r²SCAN run on amorphous InGaZnO4 of low density (5.24 g/cm³), Zn atom (neighbours O at 1.91, 1.98, 2.01 and 2.09 Å; nearest metal Zn at 3.11 Å; 2.3 Å from the defect) at an O vacancy (charge +2; the missing O was bonded to 2 In and 1 Zn; nearest metals In at 2.0 Å, In at 2.1 Å, Zn at 2.3 Å, Ga at 3.1 Å and Zn at 3.2 Å) (remark: not checked against measurements; a learned potential made the glass; includes a lasting rearrangement of the glass; without the cell's charged background, about 0.2 eV higher per unit of positive charge; with the core hole its sign may differ) finished: Zn 1s binding energy shift in the initial-state approximation, relative to the Zn mean in the pristine film = 0.07 eV, initial-state ΔBE(Zn 1s) vs. the same atom without the defect = 0.52 eV
rev-vdW-DF2//r²SCAN+rVV10 run on OH-terminated amorphous SiO2 (4.1 OH nm⁻²), triethylaluminium adsorbed on a full inhibitor layer of (dimethylamino)trimethylsilane (bound by SiMe3(NMe2) + H* → SiC3H9* + C2H7N; 2.8 per nm²), slab cell with a surface area of 1.45 nm² (remark: not checked against measurements; one patch of a glass that a learned potential made; the slab has a lower form) finished: E_ads of the molecule (negative = bound) = -0.59 eV
r²SCAN on HSE06 geometries run on monoclinic HfO2 (P21/c), interstitial Cu, charge 0, spin 1/2, about C1 symmetry, nucleus: Hf with 7 O at 2.08 to 2.26 Å and 1 Cu at 2.70 Å, 2.7 Å from the atom with the most spin (remark: this charge is never the stable one) finished: atomic spin population (Voronoi partitioning) = 0.100 electrons
rev-vdW-DF2//r²SCAN+rVV10 run on clean Ru(0001), reaction NH2* → NH* + H* (ligand's decomposition on a metal; following NH3 → NH2* + H), lateral cell area of 1.01 nm² (remark: not checked against measurements) finished: net energy change on reaction, ΔE = -0.62 eV
rev-vdW-DF2//r²SCAN+rVV10 run on 2×1-reconstructed clean Si(001), reaction Ge2H6(g) → GeH3* + GeH3* (dissociative adsorption; the two halves go to facing atoms of two dimer rows) at whichever two nearby dimer atoms give the lowest path (bare Si and bare Si), lateral cell area of 2.36 nm² (remark: not checked against measurements) finished: E_ads before reaction (negative = bound) = -0.67 eV, energy of the product at the best site found, relative to the separated reactants = -2.36 eV